1. monoclinic Li₂Mn₃GeO₈ (space group C2/m, #12): r2SCAN+U shortest Ge–O distance 1.89 Å, shortest Mn–O distance 1.91 Å, shortest Li–O distance 1.96 Å
2. cubic FeSeS (space group P2₁3, #198): r2SCAN shortest Fe–S distance 2.29 Å, shortest Se–S distance 2.31 Å
3. Fe2TiSb (space group Fm-3m): r2SCAN shortest Fe–Sb distance 2.63 Å, shortest Fe–Ti distance 2.63 Å
4. cubic K₂LiGaF₆ (space group Fm3̄m, #225): r2SCAN shortest Ga–F distance 1.90 Å, shortest Li–F distance 2.06 Å, shortest K–F distance 2.80 Å